DFT results

PBEsol ΔSCF on HSE06 geometries run on SiO₂ on (1-100)-oriented SiC (4H polytype), Si atom (bonded to 1 H at 1.47 Å and 3 C at 1.86 to 1.89 Å; 0.4 Å into the 4H-SiC from the interface) in a stack (remark: atoms' shifts narrowly missed their lab check; one small model of the interface; the frozen core made Si's shifts 12% too large in test molecules) finished: core-level shift (CLS) of Si 2p from its mean binding energy at interior sites of the 4H-SiC = -0.27 eV, initial-state part of the Si 2p XPS chemical shift, measured from the mean peak position inside the 4H-SiC = -0.54 eV, final-state (relaxation) component of the Si 2p chemical shift referenced to the mean peak position inside the 4H-SiC = 0.27 eV
RPBE//rev-vdW-DF2 run on the reaction CHC* → C2* + H* on Ru(0001) precovered with 5.9 N per nm², 1.02 nm² cell (remark: not checked against measurements; the layer rearranges into a higher form than its reference, and a lower one may exist) finished: reaction energy for separately adsorbed reactants and products = 0.72 eV
transition-state theory on r2SCAN+rVV10 run on β-Si₃N₄(0001) (OH: 6.0 nm⁻², NH: 6.0 nm⁻²), etch step (*N)2(*NH)Si(OH) + H2O(g) → (*N)2Si(OH)2···*NH2 (H2O adding across the Si-N back bond (to *NH)), lateral cell size: 1.50 nm² (remark: this method missed its lab check on barriers; the surface is metastable, as it has a lower form) finished: decadic logarithm of the barrier-crossing frequency per vacant site in s⁻¹ from the gas at 1 Torr and 25 °C = -21.7, decadic logarithm of the barrier-crossing frequency per vacant site in s⁻¹ from the gas at 1 Torr and 250 °C = -11.6, decadic logarithm of the barrier-crossing frequency per vacant site in s⁻¹ from the gas at 1 Torr and 600 °C = -6.0, log₁₀[k(25 °C)/s⁻¹] for reaction from the adsorbed complex = -20.8, log₁₀[k(250 °C)/s⁻¹] for reaction from the adsorbed complex = -6.5, log₁₀[k(600 °C)/s⁻¹] for reaction from the adsorbed complex = 1.0
PBEsol on r2SCAN+rVV10 geometries run on perovskite BaTiO3 with 1 Ca for Ti and 1 O vacancy in 8 formula units, lowest arrangement found, stress-free, space group P1, pseudocubic axes a ≤ b ≤ c (remark: not checked against measurements; a lower form of the perovskite cell exists; functionals give different space groups) finished: average a-axis dynamical effective charge of calcium = 2.73 e, mean Ca BEC along b = 3.21 e, mean calcium Born dynamical charge along c = 3.25 e, average a-axis dynamical effective charge of oxygen = -2.94 e, mean O BEC along b = -2.62 e, mean oxygen Born dynamical charge along c = -2.66 e